Simulation summary

Li2Pt3B [P4332] | r2SCAN | electric field gradient Vzz at Pt -28.3 ×10²¹ V/m² | platinum electric field gradient (EFG) asymmetry parameter 0.50
PtIr2Ni [P4mm] | r2SCAN | electric field gradient Vzz at Pt 4.39 ×10²¹ V/m² | platinum electric field gradient (EFG) asymmetry parameter 0.00
Au2Rh2Ba3 [C2/m] | r2SCAN | electric field gradient Vzz at Au -25.0 ×10²¹ V/m² | gold electric field gradient (EFG) asymmetry parameter 0.30 | Au quadrupolar coupling constant CQ (absolute value) 330 MHz | position of the highest-frequency peak in the gold NQR spectrum 168 MHz
AuNiMn4N2 [P-6m2] | r2SCAN | electric field gradient Vzz at Au 5.29 ×10²¹ V/m² | gold electric field gradient (EFG) asymmetry parameter 0.79
Zr2CrPt9 [P4/mmm] | r2SCAN | electric field gradient Vzz at Cr -2.14 ×10²¹ V/m² | chromium electric field gradient (EFG) asymmetry parameter 0.00
AlIrTi6 [Amm2] | r2SCAN | electric field gradient Vzz at Ir -8.73 ×10²¹ V/m² | iridium electric field gradient (EFG) asymmetry parameter 0.10 | Ir quadrupolar coupling constant CQ (absolute value) 172 MHz | position of the highest-frequency peak in the iridium NQR spectrum 86.2 MHz
Gd2Pd3PtSn2 [P3m1] | r2SCAN | electric field gradient Vzz at Pt 2.21 ×10²¹ V/m² | platinum electric field gradient (EFG) asymmetry parameter 0.00
RhPtSb6 [C2/m] | r2SCAN+rVV10 | electric field gradient Vzz at Pt -3.35 ×10²¹ V/m² | platinum electric field gradient (EFG) asymmetry parameter 0.16
Pt5IrZr2 [Pbam] | r2SCAN | electric field gradient Vzz at Ir -5.41 ×10²¹ V/m² | iridium electric field gradient (EFG) asymmetry parameter 0.38
CsAuSe2 [Cmcm] | r2SCAN+rVV10 | electric field gradient Vzz at Au 21.3 ×10²¹ V/m² | gold electric field gradient (EFG) asymmetry parameter 0.46
Ga3Ir2Ca [Cmcm] | r2SCAN | electric field gradient Vzz at Ir -20.2 ×10²¹ V/m² | iridium electric field gradient (EFG) asymmetry parameter 0.37
CuPd3Ba8 [R-3m] | r2SCAN+rVV10 | electric field gradient Vzz at Pd -1.93 ×10²¹ V/m² | palladium electric field gradient (EFG) asymmetry parameter 0.62 | Pd quadrupolar coupling constant CQ (absolute value) 30.8 MHz | position of the highest-frequency peak in the palladium NQR spectrum 8.69 MHz | electric field gradient Vzz at Cu -1.09 ×10²¹ V/m² | copper electric field gradient (EFG) asymmetry parameter 0.00
Hf3Pt2AuZn3 [P-62m] | r2SCAN | electric field gradient Vzz at Hf 13.7 ×10²¹ V/m² | hafnium electric field gradient (EFG) asymmetry parameter 0.24 | Hf quadrupolar coupling constant CQ (absolute value) 1114 MHz | position of the highest-frequency peak in the hafnium NQR spectrum 237 MHz | electric field gradient Vzz at Pt 39.1 ×10²¹ V/m² | platinum electric field gradient (EFG) asymmetry parameter 0.00
Bi3PtTe [P2_1/m] | r2SCAN+rVV10 | electric field gradient Vzz at Pt 4.40 ×10²¹ V/m² | platinum electric field gradient (EFG) asymmetry parameter 0.21
AuAg4F5 [Immm] | r2SCAN | electric field gradient Vzz at Au 11.7 ×10²¹ V/m² | gold electric field gradient (EFG) asymmetry parameter 0.15 | Au quadrupolar coupling constant CQ (absolute value) 155 MHz | position of the highest-frequency peak in the gold NQR spectrum 77.6 MHz
GaAuCu [I4mm] | r2SCAN | electric field gradient Vzz at Au -20.1 ×10²¹ V/m² | gold electric field gradient (EFG) asymmetry parameter 0.00
IrRh3Y2Si4 [P-4m2] | r2SCAN | electric field gradient Vzz at Ir 9.12 ×10²¹ V/m² | iridium electric field gradient (EFG) asymmetry parameter 0.00 | Ir quadrupolar coupling constant CQ (absolute value) 180 MHz | position of the highest-frequency peak in the iridium NQR spectrum 90.0 MHz
PtIr2Ti3 [P4/mmm] | r2SCAN | electric field gradient Vzz at Ir 10.1 ×10²¹ V/m² | iridium electric field gradient (EFG) asymmetry parameter 0.00 | Ir quadrupolar coupling constant CQ (absolute value) 199 MHz | position of the highest-frequency peak in the iridium NQR spectrum 99.5 MHz
Al3Pt12Mo [P4/mmm] | r2SCAN | electric field gradient Vzz at Mo 0.69 ×10²¹ V/m² | Mo quadrupolar coupling constant CQ (absolute value) 0.368 MHz | position of the highest-frequency peak in the molybdenum NQR spectrum 0.110 MHz
Au2Pd2Mo [P-3m1] | r2SCAN | electric field gradient Vzz at Au 10.7 ×10²¹ V/m² | gold electric field gradient (EFG) asymmetry parameter 0.00 | Au quadrupolar coupling constant CQ (absolute value) 141 MHz | position of the highest-frequency peak in the gold NQR spectrum 70.5 MHz
IrCoSrAs2 [I-4m2] | r2SCAN | electric field gradient Vzz at Co 0.78 ×10²¹ V/m²
Tl2Pb3HgCl8 [R3m] | r2SCAN+rVV10 | electric field gradient Vzz at Hg -5.29 ×10²¹ V/m² | mercury electric field gradient (EFG) asymmetry parameter 0.00 | Hg quadrupolar coupling constant CQ (absolute value) 49.5 MHz | position of the highest-frequency peak in the mercury NQR spectrum 24.7 MHz
AuHfGe2 [P4/nmm] | r2SCAN | electric field gradient Vzz at Hf -0.20 ×10²¹ V/m² | Hf quadrupolar coupling constant CQ (absolute value) 16.6 MHz | position of the highest-frequency peak in the hafnium NQR spectrum 3.56 MHz | electric field gradient Vzz at Au 6.99 ×10²¹ V/m² | gold electric field gradient (EFG) asymmetry parameter 0.00
TlCe2Se6 [Immm] | r2SCAN+rVV10 | electric field gradient Vzz at Tl 3.54 ×10²¹ V/m² | thallium electric field gradient (EFG) asymmetry parameter 0.56
Zn4Pt2La3 [C2/m] | r2SCAN | electric field gradient Vzz at Pt 33.1 ×10²¹ V/m² | platinum electric field gradient (EFG) asymmetry parameter 0.35
KAuTe [P63/mmc] | r2SCAN+rVV10 | electric field gradient Vzz at Au 38.6 ×10²¹ V/m² | gold electric field gradient (EFG) asymmetry parameter 0.00
RhAuSe2 [R-3m] | r2SCAN | electric field gradient Vzz at Au -41.8 ×10²¹ V/m² | gold electric field gradient (EFG) asymmetry parameter 0.00 | Au quadrupolar coupling constant CQ (absolute value) 552 MHz | position of the highest-frequency peak in the gold NQR spectrum 276 MHz
GeIrSe [P2_1/c] | r2SCAN | electric field gradient Vzz at Ir 14.7 ×10²¹ V/m² | iridium electric field gradient (EFG) asymmetry parameter 0.24
YHgTe2 [P-1] | r2SCAN+rVV10 | electric field gradient Vzz at Hg -60.8 ×10²¹ V/m² | mercury electric field gradient (EFG) asymmetry parameter 0.15 | Hg quadrupolar coupling constant CQ (absolute value) 569 MHz | position of the highest-frequency peak in the mercury NQR spectrum 286 MHz
Ba4ZnGa [P4/mmm] | r2SCAN+rVV10 | electric field gradient Vzz at Zn 0.79 ×10²¹ V/m² | zinc electric field gradient (EFG) asymmetry parameter 0.00 | Zn quadrupolar coupling constant CQ (absolute value) 2.34 MHz | position of the highest-frequency peak in the zinc NQR spectrum 0.703 MHz
Al6AuTb2Si4 [R-3m] | r2SCAN | electric field gradient Vzz at Au 7.97 ×10²¹ V/m² | gold electric field gradient (EFG) asymmetry parameter 0.00 | Au quadrupolar coupling constant CQ (absolute value) 105 MHz | position of the highest-frequency peak in the gold NQR spectrum 52.7 MHz
Al4Pd2IrLa [R-3m] | r2SCAN | electric field gradient Vzz at Ir 1.48 ×10²¹ V/m² | iridium electric field gradient (EFG) asymmetry parameter 0.00